Calculated properties

Q: What does PBEsol give for randomly located titanium vacancy defects (V_Ti) in titanium disilicide (space group Fddd) (defect-to-lattice-site ratio 2.9:100, corresponding to 9% of the titanium positions)?
A: The d$_{min}$(Ti–Ti) is 3.07 Å, the minimum interatomic distance r$_{min}$ for Ti-Si pairs is 2.50 Å and the d$_{min}$(Si–Si) is 2.44 Å.